We ran HSE06 on r2SCAN geometries on a metal with a share of the trapped electrons at interstitial H (charge -1; with two electrons trapped on metals) in amorphous indium gallium zinc oxide with an atomic ratio of In:Ga:Zn = 4:2:3 (remark: such values missed their lab check; a learned potential made the glass; most sites may ionize in a larger cell; some sites include a lasting rearrangement of the glass; most sites are probably less stable than at charge +1) and found that its size of the quadrupole coupling C_Q of ⁶⁷Zn (mean over 5 sites where that is Zn) is 19.2 MHz, its size of the quadrupole coupling C_Q of ⁶⁷Zn (lowest of 5 sites where that is Zn) is 9.9 MHz, its size of the quadrupole coupling C_Q of ⁶⁷Zn (highest of 5 sites where that is Zn) is 29.8 MHz and its scatter (1σ) of the size of the quadrupole coupling C_Q of ⁶⁷Zn (over 5 sites where that is Zn) is 7.7 MHz.